Calculated properties

HSE06 on r2SCAN geometries gives a Ga atom (bonded to 4 O at 1.84 to 1.94 Å) in amorphous InGaZnO4 (cooled at 3 K/ps) (defect-free, quenched sample 4) (remark: such values missed their lab check; a learned potential made the glass) a quadrupole coupling C_Q of ⁷¹Ga of 18.0 MHz.